First-principles data

Al<sub>4</sub>AgPt<sub>2</sub>Ru (space group Pmmm) was studied in DFT (PBEsol), where its formation energy from the elements equals -0.7 eV/atom.